Simulation summary

TaNbO4F2 (P4/mmm), 1 + 1 superlattice | PBEsol | formation energy: -2.86 eV/atom